DFT results

Compound & Symmetry & System & Method & Remark & Result \\
\hline
dissociative ionization of gaseous CH$_{2}$FCN into CHFCN + H⁺ + 2 e⁻ by electron impact & - & parent molecule: fluoroacetonitrile & B2GP-PLYP-D3(BJ)//ωB97X-D3(BJ) & this method's mean absolute error is over its lab check's limit & thermochemical threshold at 0 K 17.45 eV \\
amorphous SiO$_{2}$ surface bearing 4.1 OH groups per nm² & - & imidazole adsorbed, 1.45 nm² cell & rev-vdW-DF2//r²SCAN+rVV10 & not checked against measurements; one patch of a glass that a learned potential made; the slab has a lower form & molecular E$_{ads}$, negative for exothermic adsorption -1.28 eV \\
hexagonal La$_{2}$O$_{3}$ & No. 164 & La vacancy (V$_{\mathrm{La}}$), charge -2, spin 1/2, about Cs symmetry, nucleus: O with 4 La at 2.36 to 2.53 Å, 2.98 Å from the atom with the most spin & HSE06 & this charge is never the stable one; the state is in doubt & a$_{iso}$(¹⁷O) -3.79 MHz; uniaxial hyperfine constant b of the oxygen-17 nucleus (A∥ = a + 2b) -4.90 MHz; ¹⁷O C$_{Q}$ -1.12 MHz; η 0.32; integrated spin magnetization in the atom's Voronoi volume 0.027 electrons; s-orbital spin population in the atom's PAW sphere 0.001 electrons \\
amorphous SiN:H network in which H makes up 20% of the atoms (Si$_{44}$N$_{62}$H$_{26}$ cell) & - & reaction Si-N + H2S → Si-SH + H-N of one molecule with one Si-N bond, at one 1.77 Å bond picked as typical, with the attacked Si bonded to 1 H and 3 N, and the leaving N to 3 Si at angles of 106° and 126° to the bond, in the product & r²SCAN+rVV10 & the glass is a bond-switching model; other bonds change too & net atomic charge on the attacked Si (Bader) 2.88 e; Bader charge on the leaving N atom -2.00 e; q$_{Bader}$(S of the molecule) -0.54 e; QTAIM charge of the transferred H atom 0.46 e \\
a-In–Ga–Zn–O with cation ratio In:Ga:Zn = 1:2:1 & - & O atom (bonded to 2 In and 1 Ga; 3.44 Å from the defect) at interstitial H (charge -1; as H on metal; nearest metals In at 1.8 Å, In at 2.6 Å, In at 3.2 Å, In at 3.4 Å and Ga at 3.4 Å) & r²SCAN & not checked against measurements; a learned potential made the glass; usually not the lowest form at this charge; without the cell's charged background, about 0.2 eV higher per unit of positive charge; with the core hole its sign may differ & O 1s binding energy shift without final-state effects, relative to the O average in the defect-free film -0.02 eV; O 1s binding energy shift in the initial-state approximation, relative to the same atom without the defect -0.19 eV \\
elementary step Mo(N(CH$_{3}$)$_{2}$)(ads) → Mo(ads) + N(CH$_{3}$)$_{2}$(ads) on the Mo(111) surface & - & - & harmonic transition-state theory on RPBE//rev-vdW-DF2 & - & log10 of the forward rate constant in s⁻¹ at 200 °C -0.5; log10 of the forward rate constant in s⁻¹ at 300 °C 1.9; log10 of the forward rate constant in s⁻¹ at 400 °C 3.5; log10 of the site-normalized backward rate constant in s⁻¹ at unit coverages, 300 °C 5.5 \\
gas-phase release of a singly charged hydrogen cation from GeH$_{2}$(PH$_{3}$)⁺ to form GeH(PH$_{3}$) & - & - & ωB97M-V//ωB97X-D3(BJ) & not checked against measurements & dissociation energy D_0 8.75 eV \\
the Al vacancy on Al-terminated C2/m CuAl(11-1) & - & top atoms shifted to the lowest form found in the cut's own cell, cell with β = 125° & r²SCAN & this method missed its lab check on pure metals' adatoms; this form of the face wouldn't be stable in equilibrium; the path runs obliquely to this direction & migration energy barrier in the [1-10] direction 0.88 eV; Arrhenius activation energy for diffusion (formation + migration) in direction [1-10], stoichiometric material at 300 °C 1.10 eV; migration barrier across [1-10] 0.88 eV; diffusion activation energy normal to [1-10], including the defect formation energy, for the stoichiometric crystal at 300 °C 1.10 eV \\
tetragonal P42/nmc phase of ZrO$_{2}$ with 6.25% Ge on cation sites, the dopants filling neighbouring cation planes one after another, planes normal to the polar phase's c axis & - & stress-free, Zr30Ge2O64 cell & r²SCAN+rVV10 & this method missed its lab check & mean strain-clamped static permittivity, electronic plus ionic 38.3; smallest eigenvalue of the static ε$_{r}$ tensor at zero strain change 19.6; middle eigenvalue of the static dielectric tensor at fixed strain 46.3; largest principal static dielectric constant at fixed strain 49.1 \\
low-density a-InGaZnO$_{4}$ (ρ = 4.75 g/cm³) & - & O atom (neighbours Ga at 1.81 Å (which has 4 O), Zn at 1.86 Å (3 O), Ga at 1.99 Å (3 O); 2.67 Å from the defect) at an O vacancy holding two H (charge 0; as two H on metals; the missing O was bonded to 1 Ga and 2 Zn; nearest metals Ga at 1.8 Å, Zn at 2.0 Å, Zn at 2.8 Å, In at 2.9 Å and Ga at 3.7 Å) & HSE06 ΔSCF on r²SCAN geometries & not checked against measurements; a learned potential made the glass & O 1s core-level binding energy shift relative to the O average in the defect-free film 0.63 eV \\
the gas-phase silylation HfF4 + Si2H6 → Hf(SiH3)F3 + SiH3F & - & - & ωB97M-V//ωB97X-D3(BJ) & - & κ$_{Eckart}$ (highest TS, 100 °C) 1; κ$_{Eckart}$ (highest TS, 200 °C) 1; κ$_{Eckart}$ (highest TS, 300 °C) 1; κ$_{Eckart}$ (highest TS, 400 °C) 1 \\
[PtCl3(OH)2(H2O)]⁻(aq) & - & octahedral structure, 2S + 1 = 1 & B3LYP-D4/C-PCM with no outer waters & a species may have a lower form & bond length r(O-H) at the H bearing the most positive charge 0.976 Å; zero-point energy correction 148.1 kJ/mol; coordination number of Pt 6 \\
a-In–Ga–Zn–O with cation ratio In:Ga:Zn = 2:1:3 & - & interstitial H (charge 0; as H on metal; nearest metals Zn at 1.7 Å, In at 2.0 Å, Zn at 2.8 Å, Zn at 2.9 Å and Zn at 3.0 Å) & HSE06 on r²SCAN geometries & not checked against measurements; a learned potential made the glass; the structure isn't a minimum in HSE06; this form is never the stable one in HSE06 & standard deviation of the full EPR spectrum due to In, Ga and H hyperfine splittings 22.7 mT; root-mean-square width of the entire electron spin resonance spectrum arising from indium, gallium and hydrogen hyperfine interactions (neglecting the nucleus that broadens it most) 15.0 mT; normalized participation ratio of the spin density (~160-atom cell) 0.047 \\
amorphous Si$_{3}$N$_{4}$ surface with 4.3 NH$_{2}$ nm⁻² and 4.3 NH nm⁻² & - & reaction Hhfac → hfac* + H* (by O-H scission, opening one of the surface's Si-N bonds; Hhfac = hexafluoroacetylacetone (enol)), 1.16 nm² cell, gas at 10 Pa & transition-state theory on HSE06-D3(BJ)//r²SCAN+rVV10 & r2SCAN+rVV10 missed its lab check on sticking probabilities; its edge-sharing tetrahedra may be unusually reactive; one patch of a glass that a learned potential made; the slab has a lower form; with estimated vibrations & log10 of the rate constant from the adsorbed state in s⁻¹ at 250 °C 10.6 \\
Cu & No. 225 & S–S solute pair (both atoms on Cu lattice sites), 108-site supercell & r²SCAN & not checked against measurements; the two sharing one site, which wasn't tried, may be lower; the interaction reaches far, so further shells and periodic images may matter; only an order of magnitude, with no vibrational entropy & log₁₀ K$_{eq}$ for the pairing reaction X + Y ⇌ XY at 100 °C (dilute limit, concentrations normalized per host atom) 5.9; log₁₀ K$_{eq}$ for the pairing reaction X + Y ⇌ XY at 400 °C (dilute limit, concentrations normalized per host atom) 3.6 \\
AsH$_{3}$ on clean Ir(111) & - & coverage 0.98 per nm², intact & rev-vdW-DF2 & the same calculation in r2SCAN+rVV10 missed its lab check; at best metastable, as a reacted form is lower in r2SCAN+rVV10 & electronic adsorption energy ΔE$_{ads}$, exothermic negative -1.35 eV \\
monolayer SnSe in the SnS structure & - & at +2% strain along the armchair axis with the other axis held, uniform polarization reversal at fixed lattice, at the transition state & r²SCAN+rVV10 & not checked against measurements & smallest Sn-Se separation for Sn atoms having 5 neighbors 2.67 Å; longest Sn–Se contact around Sn in 5-fold coordination 3.36 Å \\
[Hg(SO$_{4}$)(H$_{2}$O)$_{5}$] species in an aqueous medium & - & octahedral, singlet, ligand bound by 1 sulfuryl O; ligand, in any protonation state: sulfate & ωB97M-V/SMD//B3LYP-D4 with no outer waters & - & Wiberg bond order from Hg to the ligand's sulfuryl O 0.18; smallest Hg–O(water) Wiberg bond index (WBI) 0.10; maximum Hg–OH₂ Wiberg bond index 0.13 \\
H-terminated Si(100)-(2×1) (one H per dimer atom) & - & O atom (in O2S; bonded to S, and to Si of the surface) of reacted SO2 (inserted into a surface Si-Si bond), coverage 0.85 per nm² & HSE06 ΔSCF on r²SCAN+rVV10 geometries & its lab check passed, but had no case like this; other products may be lower & O 1s core ionization energy (relative to the vacuum level of the surface with no adsorbate, calibrated using one experimental peak) 536.22 eV \\
the reaction Si2H6* → SiH3SiH2* + H* on Rh(111) precovered with 4.0 Cl per nm² & - & 1.01 nm² cell & harmonic transition-state theory on rev-vdW-DF2 & this method missed its lab check on clean surfaces' barriers; any barrier to entering the layer is left out; the saddle is mainly another motion than the bond's breaking & log₁₀ of the reaction probability per gas-surface collision at 300 °C, without blocking by the layer 0.0 \\
gas-phase reaction Hf(tBu)Cl3 → HfCl3 + tBu & - & - & r²SCAN-D4//PBE0-D3(BJ) & not checked against measurements & bond dissociation enthalpy at 298 K 254.4 kJ/mol \\
gas-phase reaction GaH2(NEt2) → GaH + HNEt2 & - & - & r²SCAN-D4//PBE0-D3(BJ) & not checked against measurements & one-step enthalpy of the transition state relative to the reactants at 298 K 223.0 kJ/mol \\
the gas-phase reaction Ru(allyl)2(CO)2 + H2 → Ru(allyl)H(CO)2 + propene & - & - & CCSD(T)//PBE0-D3(BJ) & not checked against measurements & 298 K reaction enthalpy 36.7 kJ/mol \\
displacement of 3 H$_{2}$O from [Sn(H$_{2}$O)$_{5}$]²⁺(aq) by C$_{3}$H$_{2}$O$_{4}$²⁻(aq) to form [Sn(C$_{3}$H$_{2}$O$_{4}$)(H$_{2}$O)$_{2}$](aq) & - & ligand, in any protonation state: malonate & PBE0-D3(BJ)/SMD//B3LYP-D4 with 12 explicit outer waters & the same calculation in ωB97M-V/SMD missed its lab check; the method's mean absolute error on like measurements is 2.2 log units & decadic logarithm of the complexation constant at 25 °C 5.8 \\